Simulation summary

SiGe$_3$N$_4$O$_2$ (P1) | HSE | lattice parameter along the a axis 5.056 Å | lattice parameter b 5.424 Å | c 5.434 Å | mass per unit volume 4.160 g cm⁻³ | average distance from each atom to its closest neighbor 1.724 Å | distance from nitrogen to the closest atom in its first coordination shell 1.718 Å